Computed values

At the HSE06 level, an Au(Si) center in 3C-silicon carbide (F4̄3m) (most stable geometry for each charge state) (remark: the spin is unsure; not checked against measurements) shows an ε(−/0) − Ev of 1.67 eV, a rate of change with pressure of ET − EV for the (0/-1) level of 4 meV/GPa and a pressure coefficient of EC − ε(0/-1) of -6 meV/GPa. At the HSE06 level, P on S's site in zinc-blende ZnS (F-43m) (net spin 1 μB at charge 0 and 0 μB at charge -1) shows an ε(−/0) − Ev of 0.83 eV and an Ec − ε(−/0) of 2.54 eV. When ZnS (phase not stated) is measured, the defect level above the valence band is 550 meV (for P, acceptor). At the HSEsol level, the Liᵢ-Be(Ga) associate in monoclinic gallium oxide (most stable geometry for each charge state) (remark: not checked against measurements) shows an ε(0/+) − Ev of 0.45 eV, a rate of change with pressure of ET − EV for the (+1/0) level of -4 meV/GPa and a pressure coefficient of EC − ε(+1/0) of 49 meV/GPa. At the r2SCAN with HSE06 band edges level, a Sn(Mg) center in magnesium aluminate spinel (remark: the host's gap may be too narrow) shows an ε(+/2+) − Ev of 4.05 eV, an Ec − ε(+/2+) of 3.13 eV, an ε(0/+) − Ev of 4.61 eV and an Ec − ε(0/+) of 2.57 eV.